Computed values

Calculations on the (001) surface of thallium chloride (TlCl) in Fm-3m (15.8 Å thin film) with HSE06 hybrid DFT yield an electron affinity χ of 2.44 eV.